Relaxed structures from a DFT study of a Ga vacancy near the interface of pseudomorphic Al0.25Ga0.75N on GaN(0001)

They can include metastable forms and reference structures, such as a clean host or a free molecule. Learned potentials proposed many of the starting structures, and made any amorphous part.

A periodic cell (Al20Ga139N160, charge +2, net moment 1 μB), relaxed in HSE06:
319
Lattice="12.7344 0 0 0 11.0283 0 0 0 25.7721" pbc="T T T"
N 9.563 1.849 0.672
N 0.004 1.853 0.713
N 3.193 1.854 0.665
N 6.382 1.854 0.711
N 1.597 4.607 0.713
N 4.788 4.605 0.71
N 7.969 4.607 0.714
N 11.152 4.611 0.716
N 0.007 7.365 0.672
N 3.19 7.368 0.732
N 6.38 7.363 0.67
N 9.563 7.37 0.722
N 1.605 10.12 0.728
N 4.784 10.118 0.729
N 7.979 10.12 0.717
N 11.151 10.12 0.715
Ga 1.603 0.945 1.316
Ga 4.784 0.945 1.313
Ga 7.978 0.935 1.328
Ga 11.147 0.93 1.335
Ga 0.005 3.69 1.339
Ga 3.192 3.688 1.322
Ga 6.38 3.69 1.337
Ga 9.562 3.683 1.329
Ga 1.585 6.445 1.326
Ga 4.797 6.444 1.317
Ga 7.97 6.447 1.328
Ga 11.157 6.45 1.338
Ga 0.003 9.195 1.325
Ga 3.193 9.205 1.346
Ga 6.39 9.195 1.319
Ga 9.568 9.205 1.352
N 7.98 0.936 3.296
N 11.156 0.924 3.304
N 1.605 0.954 3.28
N 4.795 0.952 3.281
N 0.008 3.696 3.297
N 3.196 3.698 3.287
N 6.385 3.697 3.299
N 9.568 3.69 3.295
N 1.587 6.448 3.303
N 4.8 6.447 3.29
N 7.977 6.453 3.296
N 11.166 6.46 3.31
N 0.011 9.203 3.297
N 6.404 9.202 3.292
N 9.583 9.21 3.321
N 3.2 9.212 3.356
Ga 0.005 1.862 3.923
Ga 3.198 1.864 3.914
Ga 6.395 1.863 3.914
Ga 9.572 1.856 3.928
Ga 1.599 4.601 3.92
Ga 4.791 4.605 3.917
Ga 7.98 4.614 3.919
Ga 11.155 4.616 3.925
Ga 3.196 7.326 3.868
Ga 6.391 7.365 3.92
Ga 9.568 7.37 3.932
Ga 7.995 10.131 3.926
Ga 1.567 10.163 3.878
Ga 4.838 10.153 3.858
Ga 0.01 7.382 3.953
Ga 11.173 10.124 3.957
N 0.007 1.861 5.868
N 3.214 1.866 5.862
N 6.393 1.86 5.88
N 9.574 1.855 5.891
N 1.604 4.612 5.884
N 4.79 4.624 5.884
N 7.977 4.62 5.883
N 11.156 4.628 5.886
N 0.026 7.409 5.944
N 3.194 7.358 5.891
N 6.383 7.374 5.89
N 9.569 7.377 5.897
N 4.827 10.141 5.879
N 8.001 10.127 5.898
N 1.612 10.164 5.884
N 11.22 10.111 5.954
Ga 3.207 9.225 6.057
Ga 7.985 0.943 6.515
Ga 11.169 0.943 6.529
Ga 4.793 0.966 6.488
Ga 0.002 3.688 6.516
Ga 3.198 3.695 6.515
Ga 6.387 3.703 6.5
Ga 9.568 3.697 6.514
Ga 1.589 6.432 6.511
Ga 4.801 6.451 6.505
Ga 7.982 6.451 6.518
Ga 11.154 6.457 6.527
Ga 6.415 9.204 6.499
Ga 9.6 9.208 6.534
Ga 1.612 0.988 6.569
Ga 0.1 9.237 6.612
N 1.595 1.08 8.428
N 7.968 0.936 8.478
N 11.147 0.931 8.484
N 4.792 0.96 8.45
N 3.212 3.72 8.472
N 6.38 3.716 8.465
N 9.547 3.696 8.474
N 12.697 3.712 8.47
N 1.568 6.414 8.471
N 4.766 6.493 8.474
N 7.959 6.465 8.481
N 11.143 6.467 8.487
N 6.394 9.205 8.468
N 9.63 9.21 8.5
N 0.216 9.245 8.758
Ga 0.025 1.841 9.08
Ga 3.146 1.842 9.082
Ga 6.405 1.899 9.11
Ga 9.566 1.861 9.116
Ga 1.572 4.53 9.106
Ga 4.79 4.59 9.119
Ga 7.973 4.623 9.119
Ga 11.129 4.611 9.121
Ga 6.378 7.367 9.134
Ga 9.556 7.37 9.136
Ga 8.042 10.136 9.12
Ga 3.135 7.069 9.229
Ga 12.73 7.299 9.178
Ga 11.2 10.171 9.191
Ga 5.084 10.319 9.215
N 1.466 9.524 9.409
N 1.451 9.916 10.787
N 3.164 1.811 11.04
N 12.694 1.821 11.047
N 4.738 10.097 11.045
N 6.345 1.826 11.06
N 9.525 1.831 11.066
N 1.577 4.573 11.061
N 4.758 4.586 11.068
N 7.943 4.592 11.07
N 11.114 4.577 11.074
N 3.163 7.304 11.086
N 6.346 7.345 11.072
N 9.528 7.343 11.084
N 12.695 7.289 11.102
N 7.921 10.104 11.066
N 11.094 10.107 11.115
Ga 1.548 0.9 11.584
Ga 3.127 9.159 11.63
Ga 4.744 0.939 11.725
Ga 7.942 0.917 11.721
Ga 11.111 0.924 11.731
Ga 3.162 3.653 11.709
Ga 6.356 3.669 11.71
Ga 9.527 3.661 11.722
Ga 12.708 3.655 11.7
Ga 4.786 6.406 11.746
Ga 7.943 6.421 11.729
Ga 11.097 6.394 11.743
Ga 12.63 9.119 11.727
Ga 6.357 9.163 11.738
Ga 9.507 9.178 11.728
Ga 1.542 6.385 11.757
N 1.598 0.885 13.57
N 6.346 3.664 13.646
N 12.717 3.658 13.64
N 3.143 9.181 13.569
N 4.727 0.92 13.658
N 7.966 0.925 13.67
N 11.088 0.925 13.676
N 3.162 3.621 13.658
N 9.528 3.629 13.674
N 1.541 6.429 13.685
N 4.785 6.438 13.679
N 7.905 6.439 13.676
N 11.145 6.432 13.687
N 6.338 9.144 13.671
N 12.709 9.135 13.657
N 9.52 9.176 13.661
Al 3.151 1.81 14.247
Ga 6.348 1.829 14.3
Al 9.528 1.829 14.288
Ga 12.722 1.814 14.269
Ga 1.571 4.567 14.302
Ga 4.754 4.572 14.301
Ga 7.938 4.582 14.303
Ga 11.125 4.572 14.304
Ga 3.16 7.347 14.286
Al 6.348 7.338 14.293
Ga 9.526 7.34 14.312
Al 12.708 7.331 14.29
Ga 1.566 10.091 14.277
Ga 4.738 10.093 14.278
Ga 7.936 10.102 14.308
Ga 11.113 10.099 14.299
N 3.158 1.821 16.14
N 9.533 1.828 16.174
N 6.346 1.863 16.244
N 12.726 1.857 16.223
N 1.547 4.566 16.244
N 4.786 4.566 16.244
N 7.911 4.568 16.249
N 11.158 4.564 16.249
N 6.35 7.344 16.175
N 12.717 7.343 16.172
N 3.166 7.384 16.23
N 1.606 10.08 16.222
N 4.72 10.079 16.225
N 7.968 10.083 16.25
N 11.096 10.081 16.243
N 9.533 7.377 16.255
Ga 1.583 0.91 16.85
Ga 4.744 0.912 16.844
Ga 11.123 0.915 16.85
Ga 3.166 3.65 16.85
Al 12.721 3.661 16.847
Al 3.164 9.182 16.848
Ga 7.949 0.916 16.861
Al 6.35 3.667 16.854
Ga 9.534 3.658 16.86
Ga 1.57 6.428 16.853
Ga 4.764 6.429 16.854
Ga 7.934 6.428 16.864
Ga 11.134 6.425 16.861
Ga 6.345 9.174 16.856
Al 9.533 9.182 16.855
Ga 12.718 9.172 16.854
N 6.356 3.671 18.74
N 12.725 3.668 18.735
N 3.171 9.186 18.734
N 9.54 9.187 18.741
N 1.614 0.93 18.8
N 4.729 0.931 18.797
N 7.98 0.934 18.81
N 11.102 0.934 18.802
N 3.173 3.63 18.802
N 9.54 3.635 18.81
N 1.551 6.447 18.804
N 4.795 6.448 18.805
N 7.915 6.448 18.812
N 11.166 6.447 18.81
N 6.353 9.15 18.806
N 12.726 9.149 18.804
Al 3.173 1.832 19.412
Ga 6.354 1.841 19.413
Al 9.542 1.834 19.413
Ga 12.726 1.84 19.414
Ga 1.575 4.585 19.411
Ga 4.771 4.587 19.413
Ga 7.942 4.587 19.418
Ga 11.141 4.586 19.415
Al 6.355 7.349 19.415
Al 12.726 7.348 19.413
Ga 3.173 7.357 19.416
Ga 9.541 7.356 19.417
Ga 1.589 10.101 19.416
Ga 4.756 10.102 19.415
Ga 7.954 10.101 19.416
Ga 11.127 10.102 19.414
N 3.18 1.838 21.301
N 9.548 1.839 21.301
N 6.362 7.354 21.304
N 12.732 7.354 21.302
N 6.362 1.875 21.37
N 12.732 1.876 21.37
N 1.556 4.578 21.368
N 4.803 4.579 21.37
N 7.923 4.578 21.373
N 11.172 4.577 21.371
N 3.179 7.392 21.372
N 9.547 7.391 21.372
N 1.621 10.091 21.372
N 4.738 10.092 21.372
N 7.987 10.091 21.372
N 11.108 10.091 21.37
Ga 1.596 0.924 21.974
Ga 4.765 0.924 21.974
Ga 7.964 0.925 21.972
Ga 11.132 0.925 21.972
Ga 3.18 3.669 21.97
Al 6.364 3.678 21.972
Ga 9.548 3.668 21.973
Al 12.731 3.678 21.973
Ga 1.581 6.439 21.973
Ga 4.779 6.44 21.974
Ga 7.949 6.439 21.973
Ga 11.147 6.439 21.973
Al 3.18 9.192 21.977
Ga 6.364 9.184 21.975
Al 9.548 9.192 21.974
Ga 12.731 9.183 21.974
N 1.628 0.944 23.935
N 4.745 0.944 23.935
N 7.998 0.946 23.931
N 11.111 0.945 23.931
N 3.185 3.644 23.929
N 9.554 3.643 23.933
N 0.002 3.683 23.869
N 6.371 3.683 23.868
N 1.561 6.461 23.935
N 4.811 6.461 23.936
N 7.93 6.46 23.933
N 11.18 6.461 23.932
N 0.004 9.158 23.935
N 3.187 9.197 23.876
N 6.37 9.159 23.937
N 9.555 9.196 23.87
Al 3.187 1.847 24.533
Al 9.556 1.846 24.538
Ga 0 1.851 24.526
Ga 6.374 1.851 24.523
Ga 1.59 4.599 24.525
Ga 4.783 4.598 24.523
Ga 7.96 4.6 24.526
Ga 11.149 4.602 24.528
Al 0.002 7.359 24.537
Ga 3.186 7.364 24.532
Al 6.373 7.359 24.536
Ga 9.556 7.365 24.531
Ga 1.599 10.114 24.531
Ga 4.775 10.113 24.531
Ga 7.971 10.115 24.527
Ga 11.141 10.115 24.527

A periodic cell (Al20Ga139N160, charge +1), relaxed in HSE06:
319
Lattice="12.7344 0 0 0 11.0283 0 0 0 25.7721" pbc="T T T"
N -0.001 1.84 0.712
N 3.183 1.838 0.667
N 6.368 1.84 0.71
N 9.549 1.838 0.666
N 1.589 4.592 0.709
N 4.778 4.593 0.71
N 7.957 4.594 0.712
N 11.143 4.593 0.711
N 3.184 7.353 0.712
N 6.367 7.351 0.666
N 9.549 7.353 0.711
N 12.733 7.351 0.668
N 1.593 10.107 0.714
N 4.773 10.107 0.712
N 7.96 10.108 0.71
N 11.14 10.107 0.712
Ga 1.596 0.922 1.326
Ga 4.772 0.922 1.324
Ga 7.963 0.921 1.329
Ga 11.135 0.922 1.325
Ga 3.184 3.672 1.326
Ga 6.367 3.676 1.342
Ga 9.549 3.67 1.329
Ga 12.733 3.677 1.34
Ga 1.586 6.433 1.324
Ga 4.782 6.434 1.327
Ga 7.954 6.435 1.33
Ga 11.144 6.434 1.327
Ga 3.184 9.189 1.339
Ga 6.368 9.183 1.327
Ga 9.548 9.188 1.34
Ga 12.732 9.183 1.326
N 1.593 0.92 3.293
N 4.777 0.921 3.284
N 7.96 0.919 3.29
N 11.137 0.921 3.285
N 3.184 3.676 3.288
N 6.368 3.676 3.299
N 9.549 3.673 3.291
N 12.733 3.678 3.296
N 1.589 6.429 3.285
N 4.78 6.432 3.288
N 7.957 6.434 3.291
N 11.141 6.432 3.288
N 3.184 9.188 3.301
N 6.369 9.186 3.288
N 9.548 9.188 3.296
N 12.733 9.186 3.293
Ga 3.19 1.841 3.912
Ga 6.369 1.838 3.92
Ga 9.548 1.839 3.924
Ga 12.727 1.84 3.909
Ga 1.592 4.592 3.92
Ga 4.776 4.595 3.92
Ga 7.96 4.596 3.922
Ga 11.139 4.594 3.92
Ga 3.184 7.342 3.909
Ga 12.733 7.343 3.913
Ga 6.368 7.351 3.924
Ga 9.549 7.35 3.921
Ga 1.59 10.108 3.903
Ga 4.783 10.112 3.909
Ga 7.958 10.11 3.92
Ga 11.136 10.112 3.909
N 3.191 1.838 5.872
N 6.368 1.838 5.883
N 9.55 1.838 5.885
N 12.727 1.837 5.871
N 1.592 4.589 5.885
N 4.776 4.594 5.882
N 7.959 4.597 5.883
N 11.141 4.594 5.883
N 0.002 7.342 5.873
N 3.181 7.341 5.87
N 6.366 7.353 5.886
N 9.552 7.352 5.884
N 1.592 10.107 5.891
N 4.782 10.114 5.87
N 7.959 10.11 5.882
N 11.138 10.114 5.871
Ga 1.592 0.922 6.461
Ga 4.779 0.92 6.508
Ga 7.958 0.919 6.513
Ga 11.139 0.919 6.509
Ga 3.187 3.675 6.511
Ga 6.369 3.677 6.513
Ga 9.548 3.677 6.514
Ga 12.731 3.674 6.511
Ga 1.592 6.427 6.508
Ga 4.776 6.43 6.51
Ga 7.959 6.434 6.515
Ga 11.14 6.43 6.511
Ga 3.189 9.185 6.458
Ga 6.369 9.191 6.51
Ga 9.549 9.19 6.511
Ga 12.73 9.186 6.461
N 1.592 1.158 8.397
N 3.39 9.069 8.396
N 12.527 9.067 8.397
N 4.784 0.923 8.475
N 7.958 0.918 8.474
N 11.133 0.922 8.475
N 3.191 3.683 8.475
N 6.371 3.676 8.476
N 9.546 3.676 8.474
N 12.727 3.68 8.477
N 1.591 6.42 8.475
N 4.781 6.427 8.473
N 7.959 6.435 8.476
N 11.135 6.425 8.474
N 6.374 9.19 8.473
N 9.543 9.189 8.476
Ga 6.379 1.844 9.116
Ga 9.537 1.845 9.114
Ga 3.235 1.859 9.136
Ga 12.682 1.855 9.14
Ga 1.592 4.58 9.117
Ga 4.787 4.594 9.116
Ga 7.96 4.6 9.114
Ga 11.127 4.592 9.116
Ga 0.003 7.293 9.136
Ga 3.177 7.293 9.137
Ga 6.37 7.352 9.112
Ga 9.547 7.351 9.115
Ga 4.82 10.142 9.137
Ga 7.957 10.115 9.116
Ga 11.1 10.142 9.14
N 3.19 1.842 11.074
N 6.366 1.835 11.072
N 9.549 1.837 11.067
N 12.724 1.839 11.079
N 1.593 4.595 11.073
N 4.776 4.595 11.071
N 7.96 4.597 11.071
N 11.135 4.595 11.072
N 3.182 7.338 11.077
N 12.732 7.341 11.073
N 6.366 7.354 11.066
N 9.549 7.351 11.072
N 4.784 10.116 11.077
N 7.955 10.113 11.071
N 11.136 10.115 11.079
N 1.586 10.111 11.333
Ga 4.779 0.924 11.732
Ga 7.959 0.921 11.719
Ga 11.131 0.924 11.733
Ga 1.592 0.98 11.733
Ga 3.188 3.685 11.723
Ga 6.37 3.675 11.706
Ga 9.545 3.673 11.718
Ga 12.727 3.687 11.711
Ga 1.588 6.428 11.732
Ga 4.788 6.426 11.721
Ga 7.955 6.432 11.715
Ga 11.131 6.426 11.722
Ga 3.232 9.161 11.714
Ga 6.377 9.185 11.721
Ga 9.537 9.187 11.71
Ga 12.68 9.157 11.733
N 6.366 3.676 13.65
N 1.62 0.946 13.685
N 4.744 0.937 13.68
N 7.987 0.936 13.674
N 11.11 0.937 13.681
N 3.183 3.643 13.675
N 9.548 3.641 13.674
N 12.731 3.677 13.652
N 1.559 6.449 13.68
N 4.805 6.45 13.674
N 11.169 6.449 13.675
N 7.927 6.451 13.672
N 3.188 9.186 13.657
N 6.366 9.156 13.674
N 9.547 9.19 13.651
N 12.724 9.151 13.685
Al 3.187 1.843 14.291
Ga 6.369 1.842 14.301
Al 9.546 1.84 14.286
Ga 12.727 1.845 14.307
Ga 1.588 4.591 14.303
Ga 4.779 4.594 14.3
Ga 7.955 4.595 14.297
Ga 11.139 4.593 14.3
Ga 3.184 7.347 14.304
Al 12.73 7.345 14.291
Al 6.367 7.352 14.283
Ga 9.547 7.353 14.299
Ga 1.591 10.108 14.296
Ga 4.778 10.11 14.304
Ga 7.958 10.11 14.3
Ga 11.131 10.11 14.306
N 3.183 1.839 16.178
N 9.549 1.838 16.175
N 4.804 4.578 16.25
N 7.927 4.578 16.248
N 11.171 4.577 16.25
N 6.365 7.352 16.173
N 9.549 7.387 16.249
N 12.732 7.351 16.178
N 1.62 10.092 16.246
N 7.987 10.092 16.25
N 6.366 1.873 16.25
N 12.732 1.873 16.253
N 1.56 4.577 16.251
N 3.182 7.386 16.251
N 4.744 10.092 16.251
N 11.11 10.092 16.253
Ga 1.598 0.923 16.858
Ga 4.768 0.924 16.86
Ga 7.965 0.923 16.859
Ga 11.132 0.924 16.861
Ga 3.183 3.668 16.86
Al 6.366 3.676 16.853
Ga 9.548 3.668 16.858
Al 12.732 3.677 16.856
Ga 1.583 6.436 16.86
Ga 4.783 6.437 16.859
Ga 7.95 6.437 16.857
Ga 11.146 6.437 16.86
Al 3.182 9.19 16.853
Ga 6.366 9.181 16.859
Al 9.548 9.189 16.855
Ga 12.732 9.181 16.858
N 6.365 3.676 18.742
N 12.733 3.676 18.743
N 3.181 9.19 18.741
N 9.549 9.19 18.743
N 1.623 0.937 18.81
N 4.742 0.937 18.811
N 7.99 0.937 18.811
N 11.108 0.937 18.812
N 3.182 3.639 18.812
N 9.549 3.638 18.81
N 1.558 6.451 18.811
N 4.806 6.452 18.811
N 7.925 6.452 18.81
N 11.173 6.452 18.811
N 6.365 9.152 18.811
N 12.733 9.153 18.81
Al 3.182 1.838 19.415
Ga 6.366 1.846 19.417
Al 9.549 1.838 19.416
Ga 12.733 1.846 19.417
Ga 1.583 4.591 19.418
Ga 4.781 4.591 19.417
Ga 7.95 4.591 19.416
Ga 11.147 4.591 19.417
Ga 3.182 7.36 19.417
Al 6.366 7.352 19.415
Ga 9.549 7.36 19.417
Al 12.733 7.352 19.415
Ga 1.597 10.105 19.417
Ga 4.767 10.105 19.417
Ga 7.964 10.105 19.417
Ga 11.134 10.105 19.417
N 3.182 1.837 21.303
N 9.55 1.838 21.303
N -0.001 7.352 21.303
N 6.366 7.352 21.302
N -0.001 1.875 21.372
N 6.366 1.875 21.372
N 1.558 4.576 21.373
N 4.806 4.576 21.372
N 7.926 4.576 21.371
N 11.173 4.576 21.372
N 3.183 7.389 21.372
N 9.55 7.389 21.372
N 1.623 10.09 21.372
N 4.742 10.09 21.372
N 7.99 10.09 21.372
N 11.109 10.09 21.372
Ga 1.598 0.923 21.974
Ga 4.767 0.923 21.974
Ga 7.965 0.923 21.974
Ga 11.134 0.923 21.974
Ga 3.183 3.667 21.974
Al 6.366 3.676 21.975
Ga 9.549 3.667 21.974
Al 12.733 3.675 21.975
Ga 1.583 6.437 21.974
Ga 4.782 6.437 21.974
Ga 7.95 6.437 21.974
Ga 11.149 6.437 21.974
Al 3.182 9.19 21.976
Ga 6.366 9.181 21.974
Al 9.549 9.19 21.975
Ga 12.733 9.181 21.974
N 1.625 0.938 23.931
N 4.74 0.938 23.931
N 7.992 0.938 23.93
N 11.107 0.938 23.931
N 3.183 3.636 23.93
N 9.549 3.636 23.93
N 6.367 3.676 23.868
N 12.733 3.675 23.868
N 1.557 6.452 23.931
N 4.809 6.452 23.93
N 7.924 6.452 23.93
N 11.176 6.452 23.93
N -0.001 9.15 23.931
N 3.182 9.19 23.869
N 6.366 9.15 23.93
N 9.55 9.19 23.868
Ga -0.001 1.843 24.528
Al 3.183 1.838 24.538
Ga 6.367 1.843 24.527
Al 9.549 1.838 24.537
Ga 1.587 4.591 24.526
Ga 4.779 4.592 24.528
Ga 7.954 4.592 24.529
Ga 11.145 4.592 24.528
Ga 3.183 7.356 24.528
Al 6.367 7.351 24.538
Ga 9.549 7.356 24.528
Al 12.733 7.351 24.538
Ga 1.595 10.106 24.529
Ga 4.771 10.106 24.528
Ga 7.962 10.107 24.528
Ga 11.137 10.106 24.528

A periodic cell (Al20Ga139N160, charge +1, net moment 4 μB), relaxed in HSE06:
319
Lattice="12.7344 0 0 0 11.0283 0 0 0 25.7721" pbc="T T T"
N -0.001 1.841 0.713
N 3.182 1.839 0.668
N 6.367 1.841 0.711
N 9.548 1.839 0.667
N 1.589 4.593 0.71
N 4.777 4.594 0.711
N 7.956 4.595 0.713
N 11.142 4.594 0.711
N 3.183 7.354 0.713
N 6.367 7.352 0.667
N 9.549 7.354 0.711
N 12.732 7.352 0.669
N 1.593 10.108 0.715
N 4.773 10.108 0.713
N 7.96 10.109 0.711
N 11.139 10.108 0.713
Ga 1.595 0.923 1.327
Ga 4.772 0.923 1.325
Ga 7.962 0.922 1.329
Ga 11.134 0.923 1.325
Ga 3.183 3.673 1.327
Ga 6.367 3.676 1.343
Ga 9.549 3.671 1.33
Ga 12.732 3.678 1.34
Ga 1.586 6.434 1.325
Ga 4.781 6.435 1.327
Ga 7.953 6.436 1.331
Ga 11.143 6.435 1.328
Ga 3.183 9.19 1.341
Ga 6.368 9.184 1.327
Ga 9.547 9.189 1.341
Ga 12.732 9.184 1.327
N 1.592 0.921 3.294
N 4.776 0.922 3.285
N 7.96 0.92 3.291
N 11.136 0.922 3.285
N 3.183 3.677 3.288
N 6.367 3.676 3.299
N 9.548 3.674 3.291
N 12.732 3.679 3.296
N 1.589 6.43 3.285
N 4.779 6.433 3.288
N 7.956 6.435 3.292
N 11.14 6.433 3.289
N 3.183 9.189 3.302
N 6.369 9.187 3.288
N 9.547 9.189 3.296
N 12.732 9.187 3.294
Ga 3.19 1.842 3.913
Ga 6.368 1.839 3.921
Ga 9.547 1.84 3.924
Ga 12.726 1.841 3.909
Ga 1.591 4.593 3.92
Ga 4.776 4.595 3.92
Ga 7.959 4.597 3.923
Ga 11.138 4.595 3.921
Ga 3.183 7.342 3.909
Ga 12.732 7.343 3.913
Ga 6.367 7.352 3.925
Ga 9.549 7.351 3.922
Ga 1.59 10.109 3.905
Ga 4.783 10.113 3.909
Ga 7.957 10.11 3.92
Ga 11.135 10.113 3.909
N 3.191 1.84 5.872
N 6.367 1.839 5.884
N 9.549 1.839 5.886
N 12.725 1.839 5.871
N 1.591 4.59 5.885
N 4.775 4.595 5.883
N 7.958 4.598 5.884
N 11.14 4.595 5.883
N 0.001 7.343 5.873
N 3.181 7.342 5.871
N 6.365 7.354 5.886
N 9.551 7.354 5.885
N 1.591 10.109 5.895
N 4.781 10.115 5.87
N 7.958 10.111 5.883
N 11.136 10.115 5.871
Ga 1.59 0.925 6.46
Ga 4.778 0.92 6.508
Ga 7.957 0.919 6.514
Ga 11.138 0.92 6.508
Ga 3.186 3.676 6.511
Ga 6.369 3.677 6.514
Ga 9.547 3.678 6.514
Ga 12.729 3.676 6.511
Ga 1.591 6.428 6.508
Ga 4.776 6.431 6.511
Ga 7.958 6.434 6.516
Ga 11.139 6.431 6.512
Ga 3.189 9.185 6.459
Ga 6.368 9.192 6.511
Ga 9.548 9.191 6.511
Ga 12.727 9.186 6.46
N 1.59 1.169 8.393
N 3.399 9.063 8.395
N 12.518 9.065 8.393
N 4.783 0.923 8.475
N 7.957 0.919 8.475
N 11.133 0.923 8.476
N 3.19 3.684 8.475
N 6.371 3.676 8.477
N 9.545 3.676 8.475
N 12.725 3.683 8.478
N 1.591 6.422 8.476
N 4.782 6.426 8.474
N 7.958 6.435 8.476
N 11.133 6.426 8.474
N 6.375 9.19 8.474
N 9.541 9.19 8.476
Ga 6.379 1.845 9.117
Ga 9.537 1.846 9.114
Ga 3.235 1.86 9.137
Ga 12.68 1.858 9.14
Ga 1.591 4.581 9.117
Ga 4.787 4.593 9.117
Ga 7.959 4.6 9.115
Ga 11.126 4.593 9.117
Ga 0.003 7.294 9.137
Ga 3.179 7.292 9.138
Ga 6.37 7.353 9.112
Ga 9.546 7.352 9.115
Ga 4.822 10.142 9.139
Ga 7.957 10.115 9.117
Ga 11.097 10.142 9.139
N 3.19 1.842 11.074
N 6.366 1.835 11.073
N 9.549 1.838 11.068
N 12.725 1.84 11.08
N 1.593 4.595 11.074
N 4.776 4.595 11.072
N 7.96 4.597 11.072
N 11.135 4.595 11.072
N 3.183 7.338 11.079
N 12.732 7.342 11.074
N 6.366 7.354 11.067
N 9.549 7.351 11.072
N 4.784 10.116 11.078
N 7.955 10.113 11.072
N 11.136 10.116 11.079
N 1.588 10.11 11.342
Ga 4.779 0.924 11.733
Ga 7.959 0.922 11.72
Ga 11.132 0.924 11.733
Ga 1.592 0.98 11.736
Ga 3.188 3.685 11.723
Ga 6.37 3.675 11.707
Ga 9.545 3.673 11.719
Ga 12.727 3.687 11.712
Ga 1.588 6.428 11.733
Ga 4.788 6.426 11.722
Ga 7.955 6.433 11.716
Ga 11.131 6.426 11.722
Ga 3.234 9.16 11.718
Ga 6.377 9.185 11.722
Ga 9.538 9.187 11.711
Ga 12.68 9.158 11.735
N 1.62 0.947 13.687
N 4.744 0.937 13.681
N 7.987 0.937 13.675
N 11.11 0.937 13.682
N 3.183 3.643 13.676
N 9.548 3.641 13.675
N 6.366 3.676 13.651
N 12.731 3.678 13.653
N 1.56 6.449 13.681
N 4.805 6.45 13.675
N 11.169 6.45 13.676
N 7.927 6.451 13.673
N 3.189 9.186 13.66
N 6.366 9.156 13.675
N 9.547 9.191 13.652
N 12.723 9.151 13.687
Al 3.187 1.843 14.293
Ga 6.369 1.842 14.302
Al 9.546 1.84 14.287
Ga 12.727 1.845 14.308
Ga 1.588 4.592 14.304
Ga 4.779 4.594 14.301
Ga 7.956 4.595 14.298
Ga 11.139 4.594 14.301
Ga 3.184 7.347 14.306
Al 12.73 7.345 14.292
Al 6.367 7.352 14.285
Ga 9.547 7.354 14.3
Ga 1.591 10.108 14.297
Ga 4.779 10.11 14.306
Ga 7.959 10.11 14.301
Ga 11.131 10.11 14.307
N 3.183 1.839 16.179
N 9.549 1.838 16.176
N 7.927 4.578 16.249
N 6.366 7.353 16.175
N 9.549 7.388 16.25
N 12.732 7.351 16.179
N 1.62 10.092 16.247
N 6.366 1.873 16.251
N 12.732 1.874 16.254
N 1.56 4.577 16.252
N 4.804 4.578 16.251
N 11.171 4.578 16.251
N 3.182 7.386 16.253
N 4.744 10.092 16.253
N 7.987 10.092 16.251
N 11.11 10.092 16.254
Ga 1.598 0.924 16.86
Ga 4.768 0.924 16.861
Ga 7.965 0.923 16.86
Ga 11.132 0.924 16.862
Ga 3.183 3.669 16.862
Al 6.366 3.677 16.854
Ga 9.548 3.668 16.859
Al 12.732 3.677 16.857
Ga 1.583 6.437 16.862
Ga 4.783 6.437 16.86
Ga 7.95 6.437 16.858
Ga 11.146 6.437 16.861
Al 3.182 9.191 16.854
Ga 6.366 9.181 16.86
Al 9.548 9.19 16.856
Ga 12.732 9.182 16.859
N 6.365 3.676 18.743
N 12.732 3.677 18.744
N 3.181 9.191 18.742
N 9.549 9.19 18.744
N 1.622 0.938 18.811
N 4.741 0.938 18.812
N 7.99 0.938 18.812
N 11.108 0.938 18.813
N 3.182 3.639 18.813
N 9.549 3.639 18.811
N 1.558 6.452 18.813
N 4.806 6.452 18.812
N 7.925 6.452 18.811
N 11.173 6.452 18.812
N 6.365 9.153 18.812
N 12.733 9.153 18.811
Al 3.182 1.838 19.416
Ga 6.366 1.846 19.418
Al 9.549 1.838 19.416
Ga 12.733 1.846 19.418
Ga 1.583 4.591 19.419
Ga 4.781 4.591 19.418
Ga 7.95 4.591 19.417
Ga 11.147 4.591 19.418
Ga 3.182 7.361 19.418
Al 6.366 7.352 19.416
Ga 9.549 7.36 19.418
Al 12.732 7.353 19.416
Ga 1.597 10.105 19.418
Ga 4.767 10.105 19.418
Ga 7.964 10.105 19.418
Ga 11.134 10.105 19.418
N 3.182 1.838 21.304
N 9.549 1.838 21.304
N 6.366 7.352 21.304
N 12.733 7.353 21.304
N 6.366 1.875 21.373
N 12.733 1.875 21.373
N 1.558 4.577 21.374
N 4.806 4.577 21.373
N 7.925 4.577 21.372
N 11.173 4.577 21.373
N 3.182 7.39 21.373
N 9.549 7.39 21.373
N 1.622 10.091 21.373
N 4.741 10.091 21.373
N 7.99 10.091 21.373
N 11.109 10.091 21.373
Ga 1.598 0.923 21.975
Ga 4.766 0.923 21.975
Ga 7.965 0.924 21.975
Ga 11.133 0.923 21.975
Ga 3.182 3.667 21.975
Al 6.366 3.676 21.976
Ga 9.549 3.668 21.975
Al 12.732 3.676 21.976
Ga 1.583 6.438 21.975
Ga 4.782 6.438 21.975
Ga 7.95 6.437 21.975
Ga 11.149 6.438 21.975
Al 3.182 9.191 21.977
Ga 6.366 9.182 21.975
Al 9.549 9.19 21.976
Ga 12.733 9.182 21.975
N 1.625 0.939 23.932
N 4.74 0.939 23.932
N 7.992 0.939 23.93
N 11.107 0.939 23.932
N 3.182 3.637 23.931
N 9.549 3.637 23.931
N 6.366 3.676 23.869
N 12.732 3.676 23.869
N 1.556 6.453 23.932
N 4.808 6.453 23.931
N 7.923 6.453 23.931
N 11.175 6.453 23.931
N 3.182 9.191 23.87
N 6.366 9.151 23.931
N 9.549 9.19 23.869
N 12.733 9.151 23.932
Al 3.182 1.838 24.539
Ga 6.367 1.844 24.528
Al 9.549 1.839 24.538
Ga 12.733 1.843 24.529
Ga 1.586 4.592 24.527
Ga 4.779 4.593 24.529
Ga 7.953 4.593 24.53
Ga 11.145 4.593 24.529
Ga 3.183 7.357 24.529
Al 6.366 7.352 24.538
Ga 9.549 7.357 24.529
Al 12.732 7.352 24.539
Ga 1.595 10.107 24.529
Ga 4.77 10.107 24.529
Ga 7.962 10.107 24.528
Ga 11.136 10.107 24.529
